{"compound": "orthorhombic GeLaNRu₂", "space_group": "Cmcm", "method": "r²SCAN", "intraband plasma frequency Ωp [eV]": 3.4, "rms Fermi velocity [×10⁶ m/s]": 0.40, "sum of the spin-up and spin-down DOS at the Fermi energy [per eV per atom]": 0.47, "λe-ph": 0.39, "electron-phonon coupling parameter for transport": 0.41, "λtr-weighted median phonon energy [meV]": 18}
{"compound": "tetragonal CdMg₃₀O₃₂Zn", "space_group": "P4/mmm", "method": "r²SCAN", "frequency of the most intense Raman mode [cm⁻¹]": 652, "area fraction of the most intense Raman line in per cent": 33, "Raman efficiency dS/dΩ of the most intense line [×10⁻⁹ per cm per sr]": 2.9, "Raman efficiency (total) [×10⁻⁹ per cm per sr]": 8.8, "mean ε∞": 3.11}
{"compound": "Cu2SiTe2Se", "space_group": "Cmc21", "method": "r²SCAN", "static dielectric constant": 14.4}
{"compound": "AgMg2InS4", "space_group": "I-42m", "method": "r²SCAN", "remark": "without LO-TO splitting", "highest Γ-point phonon frequency [cm⁻¹]": 344}